DFT results

formula & space group & case & theory & remark & work function φ [eV] \\
\hline
TiW4 & I4/m & (110) surface, 14.9 Å film & DFT-PBEsol & - & 4.2 \\
V2MoCr & Fm-3m & (110) surface, 10.5 Å film & DFT-r2SCAN & - & 4.7 \\
Cu$_{2}$Ti & - & (10-10) film, about 7 Å thick & DFT (LDA) & - & 5.1 \\
InTeS & Cmcm & (010) slab, 13.8 Å film & DFT-r2SCAN & - & 6.1 \\
HfTe & P$\bar{6}$m2 & (11$\bar{2}$0) slab, 9.2 Å film & DFT (LDA) & - & 3.8 \\
InCu$_{5}$Au$_{6}$ & - & (001) film, about 13 Å thick ({110} on the underlying cubic axes), with Pt for the outermost Au & DFT-r2SCAN & - & 5.1 \\
ScZrZn2 & Fm-3m & (110) surface, 4.7 Å film & HSE12s+SOC & - & 3.4 \\
Sn$_{2}$Ca$_{4}$N & - & (001) film, about 7 Å thick (on the ordered crystal's own axes), with Cd for the outermost Ca & DFT-HSE06 & - & 4.4 \\
W$_{5}$Ta$_{3}$ & P4/mmm & (110) slab, 4.5 Å film & HISS & - & 4.9 \\
CuGe & P63/mmc & (10-10) surface, 13.1 Å film & DFT-HSE06 & - & 4.5 \\
BaAuGe & P-6m2 & (11-20) surface, 4.4 Å film & DFT (LDA) & - & 3.1 \\
SnMgSr$_{2}$ & Fm$\bar{3}$m & (110) slab, 17.0 Å film & DFT-r2SCAN & - & 2.9 \\
Cu$_{4}$Pt$_{5}$Co & P4/mmm & (101) slab, 10.8 Å film & DFT-PBEsol & doubtful: the cells may differ in a second way, such as a distortion that only some of them made, so their differences needn't come from the stated change & 5.1 \\
Co$_{4}$CaAs$_{2}$ & P4$_{2}$/mnm & (001) slab, 9.0 Å film & DFT-PBEsol & - & 4.0 \\
GaIn$_{4}$Te$_{3}$Se$_{2}$ & R3m & (010) slab, 4.2 Å film & DFT-r2SCAN & - & 4.6 \\
Nb3W4Mo4 & C2/m & (110) surface, 8.9 Å film & vdW-DF2 & - & 4.7 \\